[PBEsol] WMoN2 (P63/mmc), O substituting for N, 25% O: DOS near E_F (about ±0.4 eV) = 0.460 states/eV per atom
[PBE] Bi6Te6SeS2, sheet: ionization potential (IP) = 5.5 eV
[LDA] BrGe2P (No. 31), two-dimensional crystal, 1L nanosheet: energy of cleavage = 0.2 J/m²
[PBE] ordered Ba0.5Sr0.5O (No. 166), (11-20) facet, 3.8 Å thin film: CBM depth below vacuum = 1.3 eV
[PET-MAD-S 1.6 (machine-learned potential)] As2BeGe (No. 156): wavenumber of the lowest-lying optical phonon at the Brillouin zone centre (negative if imaginary) = 71.51 cm-1
[MS2] YNbSe6, sheet (remark: doubtful): work function = 5.7 eV
[PBE] GeMoSi (No. 107): average volume per atom = 14 A^3/atom
[optB86b-vdW] zircon-type BNbO4, neutral missing B atom (VB), 36-atom simulation cell, with respect to the elemental phases (remark: doubtful: it includes the strain energy of another functional's geometry): energy of formation = 11.1 eV